Calculated properties

* orthorhombic magnesium lead tin selenide MgPb2Sn2Se5 in Imm2, (010) surface, 12.0 Å slab: LAK (remark: doubtful: it includes the strain energy of another functional's geometry) surface energy per unit area 0.04 J/m2
* orthorhombic cerium silver silicide CeAgSi2 in Cmcm: PBEsol near-Fermi-level density of states (DOS, window half-width ≈ 0.2 eV) 1.433 states/eV per atom, spin polarization near the Fermi level 27.51 %, highest spin moment of any atom 0.242 μ_B
* orthorhombic intermetallic ZrPtPd2 in Cmcm, (001) surface, 4.6 Å slab: EAM (force field) surface energy per unit area 1.68 J/m2
* hexagonal Fe6SiGe2 in P-62m, (10-10) surface, 16.7 Å slab: PBEsol net spin moment 1.37 Bohr magnetons per atom
* intermetallic IrCu3Al6, (11-20) thin film, about 8 Å thick, with gallium in place of the outermost aluminum: WC near-Fermi-level density of states (DOS, window half-width ≈ 0.2 eV) 0.273 states/eV per atom
* Hf2TiIrO8, (010) film, about 10 Å thick ({110} on the underlying tetragonal axes): TM net spin moment 0.08 Bohr magnetons per atom
* orthorhombic molybdenum phosphide MoP2 in Cmc21, rhodium atom occupying a molybdenum lattice site (Rh_Mo), 1 in every 12 substituted: optB88-vdW (remark: doubtful: the average over energy may be far from the value at the Fermi level itself, and can even change the other way) near-Fermi-level density of states (DOS, window half-width ≈ 0.4 eV) 0.208 states/eV per atom
* orthorhombic zirconium aluminum sulfide Zr3AlS in Cmcm, neutral aluminum antisite on the sulfur site (Al_S), 30-atom supercell: r2SCAN near-Fermi-level density of states (DOS, window half-width ≈ 0.4 eV) 0.633 states/eV per atom
* MgZnSSe in P63mc: r2SCAN average volume per atom 22.7 Å³/atom
* ordered Sb2Se1.5Te1.5, 2D sheet: WC (remark: doubtful) ionisation energy 5.23 eV
* tetragonal intermetallic Mn3Ni in I4/mmm, (100) surface, 5.2 Å slab: PET-OMat-S (machine-learned potential) surface energy per unit area 2.48 J/m2
* tetragonal intermetallic Rh2AgGa2 in P4/mbm, (100) surface, 7.1 Å slab: r²SCAN+D3(BJ)-ATM surface energy per unit area 2.01 J/m2
* Al2SbBi, (110) thin film, about 9 Å thick, with phosphorus in place of the outermost bismuth: r2SCAN ionisation energy 5.06 eV
* Rb2LaOsO6 in Fm-3m, Ba substituting for La, 1 in 4: r²SCAN+SOC near-Fermi-level density of states (DOS, window half-width ≈ 0.4 eV) 0.374 states/eV per atom
* Ta2MnIn in P4/mmm: GAM calculated energy gap 0.00 eV
* rhombohedral gallium telluride Ga7Te10 in R32, silicon atom occupying a tellurium lattice site (Si_Te) (site 5 of 5), 1 in every 20 substituted: RS-DDH calculated largest Eg near the Fermi energy 1.193 eV, calculated electronic gap between occupied and empty levels 1.193 eV